According to HSE06 on r2SCAN geometries, an O atom (neighbours Ga at 1.89 Å (which has 4 O), Ga at 1.95 Å (4 O), Ga at 2.00 Å (5 O); 2.4 Å from the defect) at an O vacancy holding two H (charge +1; as H2; the missing O was bonded to 3 Ga; nearest metals Ga at 1.8 Å, Ga at 2.2 Å, Ga at 2.3 Å, Ga at 3.3 Å and In at 3.4 Å) in amorphous InGaO_x (In/Ga = 1/1) (remark: not checked against measurements; a learned potential made the glass; it may ionize in a larger cell; this form is never the stable one in HSE06) has an isotropic ¹⁷O hyperfine coupling of -53.7 MHz, a principal ¹⁷O hyperfine value (smallest in size) of -47.9 MHz, a principal ¹⁷O hyperfine value (middle in size) of -48.0 MHz and a principal ¹⁷O hyperfine value (largest in size) of -65.2 MHz.
According to HSE06 on r2SCAN geometries, an O atom (neighbours Ga at 1.81 Å (which has 3 O), Ga at 1.94 Å (5 O), In at 2.11 Å (5 O); 4.58 Å from the defect) at an O vacancy holding one H (charge 0; as H on metal; the missing O was bonded to 1 In and 2 Zn; nearest metals Zn at 1.9 Å, In at 2.4 Å, Zn at 2.9 Å, Ga at 3.1 Å and Ga at 3.4 Å) in InGaZnO4 in a low-density amorphous state at 5.24 g/cm³ (remark: not checked against measurements; a learned potential made the glass; the structure isn't a minimum in HSE06; this form is never the stable one in HSE06) has an isotropic ¹⁷O hyperfine coupling of -28.0 MHz, a principal ¹⁷O hyperfine value (smallest in size) of -16.9 MHz, a principal ¹⁷O hyperfine value (middle in size) of -17.3 MHz and a principal ¹⁷O hyperfine value (largest in size) of -49.6 MHz.
At the HSE06 on r2SCAN geometries level, an O atom (neighbours Zn at 1.96 Å (which has 3 O), In at 2.12 Å (5 O), Zn at 2.20 Å (4 O), In at 2.24 Å (6 O); 2.62 Å from the defect) at an O vacancy (charge +1; the missing O was bonded to 4 Zn; nearest metals Zn at 1.7 Å, Zn at 2.0 Å, Zn at 2.4 Å, Zn at 2.5 Å and Zn at 3.4 Å) in amorphous InZnO_x (In/Zn = 1/3) (remark: not checked against measurements; a learned potential made the glass; this form is never the stable one in HSE06) shows an isotropic ¹⁷O hyperfine coupling of -57.9 MHz, a principal ¹⁷O hyperfine value (smallest in size) of -51.1 MHz, a principal ¹⁷O hyperfine value (middle in size) of -51.7 MHz and a principal ¹⁷O hyperfine value (largest in size) of -70.9 MHz.
At the r2SCAN level, an O atom (neighbours In at 2.07 Å (which has 4 O), In at 2.11 Å (4 O), In at 2.29 Å (6 O); 3.65 Å from the defect) at an O vacancy (charge +1; the missing O was bonded to 1 In, 2 Ga and 1 Zn; nearest metals In at 2.0 Å, Ga at 2.0 Å, Zn at 2.5 Å, Ga at 2.5 Å and Ga at 3.5 Å) in amorphous In-Ga-Zn-O (In:Ga:Zn = 3:2:1) (remark: not checked against measurements; a learned potential made the glass; this form is never the stable one in HSE06) shows an isotropic ¹⁷O hyperfine coupling of -27.3 MHz, a principal ¹⁷O hyperfine value (smallest in size) of -12.3 MHz, a principal ¹⁷O hyperfine value (middle in size) of -12.6 MHz and a principal ¹⁷O hyperfine value (largest in size) of -57.0 MHz.
At the r2SCAN level, an O atom (neighbours Ga at 1.87 Å (which has 4 O), Ga at 1.89 Å (4 O), Zn at 2.01 Å (3 O); 2.61 Å from the defect) at an O vacancy (charge +1; the missing O was bonded to 4 Zn; nearest metals Zn at 1.8 Å, Zn at 2.4 Å, Zn at 2.5 Å, Zn at 2.5 Å and Ga at 3.2 Å) in amorphous Ga-Zn oxide (Ga:Zn = 1:2) (remark: not checked against measurements; a learned potential made the glass; this form is never the stable one in HSE06) shows an isotropic ¹⁷O hyperfine coupling of -79.2 MHz, a principal ¹⁷O hyperfine value (smallest in size) of -71.9 MHz, a principal ¹⁷O hyperfine value (middle in size) of -72.0 MHz and a principal ¹⁷O hyperfine value (largest in size) of -93.8 MHz.
At the HSE06 on r2SCAN geometries level, an O atom (neighbours Ga at 1.84 Å (which has 4 O), Zn at 1.92 Å (4 O), In at 2.06 Å (5 O); 2.42 Å from the defect) at interstitial H (charge 0; as H on metal; nearest metals Zn at 1.8 Å, Ga at 2.5 Å, Ga at 2.9 Å, Ga at 3.0 Å and Ga at 3.1 Å) in amorphous In-Ga-Zn-O (In:Ga:Zn = 1:2:1) (remark: a learned potential made the glass; this form is never the stable one in HSE06) shows an isotropic ¹⁷O hyperfine coupling of -36.6 MHz, a principal ¹⁷O hyperfine value (smallest in size) of -25.6 MHz, a principal ¹⁷O hyperfine value (middle in size) of -25.9 MHz and a principal ¹⁷O hyperfine value (largest in size) of -58.3 MHz.
According to r2SCAN, an O atom (neighbours Ga at 1.81 Å (which has 4 O), Ga at 1.82 Å (3 O), Zn at 1.99 Å (5 O); 2.82 Å from the defect) at an O vacancy (charge +1; the missing O was bonded to 2 Ga and 1 Zn; nearest metals Ga at 1.8 Å, Ga at 1.9 Å, Zn at 2.7 Å, Ga at 3.5 Å and Zn at 3.6 Å) in amorphous In-Ga-Zn-O (In:Ga:Zn = 1:3:2) (remark: not checked against measurements; a learned potential made the glass; this form is never the stable one in HSE06) has an isotropic ¹⁷O hyperfine coupling of -30.8 MHz, a principal ¹⁷O hyperfine value (smallest in size) of -17.9 MHz, a principal ¹⁷O hyperfine value (middle in size) of -18.0 MHz and a principal ¹⁷O hyperfine value (largest in size) of -56.4 MHz.
According to HSE06 on r2SCAN geometries, an O atom (neighbours Ga at 1.85 Å (which has 4 O), Ga at 1.85 Å (4 O), Ga at 2.05 Å (4 O); 2.84 Å from the defect) at an O vacancy (charge +1; the missing O was bonded to 3 Ga; nearest metals Ga at 1.8 Å, Ga at 1.9 Å, Ga at 2.6 Å, Ga at 3.1 Å and Ga at 3.5 Å) in non-crystalline Ga2O3 (remark: not checked against measurements; a learned potential made the glass; this form is never the stable one in HSE06) has an isotropic ¹⁷O hyperfine coupling of -91.0 MHz, a principal ¹⁷O hyperfine value (smallest in size) of -81.0 MHz, a principal ¹⁷O hyperfine value (middle in size) of -81.0 MHz and a principal ¹⁷O hyperfine value (largest in size) of -111 MHz.
At the HSE06 on r2SCAN geometries level, an O atom (neighbours Zn at 1.95 Å (which has 4 O), Zn at 2.02 Å (5 O), Zn at 2.11 Å (3 O), In at 2.36 Å (6 O); 3.53 Å from the defect) at an O vacancy holding one H (charge 0; as H on metal; the missing O was bonded to 1 Ga and 2 Zn; nearest metals Ga at 1.8 Å, Zn at 2.1 Å, Zn at 2.7 Å, Zn at 2.8 Å and Zn at 3.7 Å) in amorphous In-Ga-Zn-O (In:Ga:Zn = 1:1:2) (remark: not checked against measurements; a learned potential made the glass; it may ionize in a larger cell; this form is never the stable one in HSE06) shows an isotropic ¹⁷O hyperfine coupling of -109 MHz, a principal ¹⁷O hyperfine value (smallest in size) of -98.0 MHz, a principal ¹⁷O hyperfine value (middle in size) of -99.0 MHz and a principal ¹⁷O hyperfine value (largest in size) of -130 MHz.
At the r2SCAN level, an O atom (neighbours Ga at 1.86 Å (which has 5 O), Ga at 1.93 Å (5 O), In at 2.16 Å (4 O); 3.34 Å from the defect) at an O vacancy (charge +1; the missing O was bonded to 2 In and 1 Ga; nearest metals In at 1.9 Å, Ga at 2.2 Å, In at 2.2 Å, Zn at 3.8 Å and In at 3.9 Å) in amorphous In-Ga-Zn-O (In:Ga:Zn = 2:1:1) (remark: not checked against measurements; a learned potential made the glass; this form is never the stable one in HSE06) shows an isotropic ¹⁷O hyperfine coupling of -21.1 MHz, a principal ¹⁷O hyperfine value (smallest in size) of -11.8 MHz, a principal ¹⁷O hyperfine value (middle in size) of -11.9 MHz and a principal ¹⁷O hyperfine value (largest in size) of -39.7 MHz.
At the r2SCAN level, an O atom (neighbours Ga at 1.81 Å (which has 3 O), Ga at 2.01 Å (5 O), Ga at 2.11 Å (5 O); 3.0 Å from the defect) at an O vacancy holding one H (charge 0; as H on metal; the missing O was bonded to 3 Ga; nearest metals Ga at 1.3 Å, Ga at 1.7 Å, Ga at 2.8 Å, Ga at 3.3 Å and Ga at 3.5 Å) in amorphous Ga-Zn oxide (Ga:Zn = 5:1) (remark: not checked against measurements; a learned potential made the glass; this form is never the stable one in HSE06) shows an isotropic ¹⁷O hyperfine coupling of -33.3 MHz, a principal ¹⁷O hyperfine value (smallest in size) of -22.7 MHz, a principal ¹⁷O hyperfine value (middle in size) of -23.3 MHz and a principal ¹⁷O hyperfine value (largest in size) of -53.9 MHz.
According to LAK on r2SCAN geometries, an O atom (neighbours Ga at 1.83 Å (which has 4 O), Zn at 1.93 Å (3 O), In at 2.07 Å (5 O); 3.49 Å from the defect) at an O vacancy holding one H (charge 0; as H on metal; the missing O was bonded to 1 In, 1 Ga and 2 Zn; nearest metals Zn at 1.7 Å, Zn at 1.9 Å, Ga at 2.2 Å, In at 2.3 Å and Zn at 2.8 Å) in amorphous In-Ga-Zn-O (In:Ga:Zn = 1:3:6) (remark: not checked against measurements; a learned potential made the glass; it may ionize in a larger cell; this form is never the stable one in HSE06) has an isotropic ¹⁷O hyperfine coupling of -27.6 MHz, a principal ¹⁷O hyperfine value (smallest in size) of -21.2 MHz, a principal ¹⁷O hyperfine value (middle in size) of -21.4 MHz and a principal ¹⁷O hyperfine value (largest in size) of -40.1 MHz.
At the HSE06 on r2SCAN geometries level, an O atom (neighbours Zn at 1.95 Å (which has 4 O), Zn at 2.02 Å (3 O), Zn at 2.05 Å (4 O), Zn at 2.08 Å (4 O); 3.32 Å from the defect) at an O vacancy (charge +1; the missing O was bonded to 4 Zn; nearest metals Zn at 1.8 Å, Zn at 2.0 Å, Zn at 2.2 Å, Zn at 2.7 Å and Zn at 3.6 Å) in amorphous GaZnO_x (Ga/Zn = 1/5) (remark: not checked against measurements; a learned potential made the glass; this form is never the stable one in HSE06) shows an isotropic ¹⁷O hyperfine coupling of -27.1 MHz, a principal ¹⁷O hyperfine value (smallest in size) of -20.8 MHz, a principal ¹⁷O hyperfine value (middle in size) of -21.4 MHz and a principal ¹⁷O hyperfine value (largest in size) of -39.1 MHz.
At the r2SCAN level, an O atom (neighbours Ga at 1.89 Å (which has 4 O), Ga at 1.89 Å (4 O), Ga at 1.94 Å (3 O); 3.2 Å from the defect) at an O vacancy holding one H (charge 0; as H on metal; the missing O was bonded to 1 In and 2 Ga; nearest metals Ga at 1.8 Å, Ga at 2.0 Å, In at 2.1 Å, Ga at 3.6 Å and Ga at 3.6 Å) in amorphous InGaO_x (In/Ga = 1/5) (remark: not checked against measurements; a learned potential made the glass; it may ionize in a larger cell; this form is never the stable one in HSE06) shows an isotropic ¹⁷O hyperfine coupling of -94.0 MHz, a principal ¹⁷O hyperfine value (smallest in size) of -87.0 MHz, a principal ¹⁷O hyperfine value (middle in size) of -87.0 MHz and a principal ¹⁷O hyperfine value (largest in size) of -108 MHz.